Simulation summary

Crystal; Symmetry; Case; Theory; Result
B1 strontium sulfide; -; (001)-oriented surface, 12.0 Å thick layer; HSE06; electron affinity (EA) 1.61 eV
rhombohedral Ti4Ru intermetallic; R-3m; (10-10)-oriented surface, 5.1 Å thick layer; PET-MAD-S 1.6 (machine-learned potential); surface formation energy 2.52 J m-2